Simulation summary

Formula & Symmetry & Case & Theory & Result \\
\hline
LiNiOS & R3m & (11-20) surface, 9.1 Å film & PBE+U & work function 4.71 eV \\
GaIn4Te5 & R-3m, No. 166 & Br_Te (site 2 of 3), 20% Br substitution & PW91 & density of states within about 0.4 eV of the Fermi level 0.345 states/eV per atom \\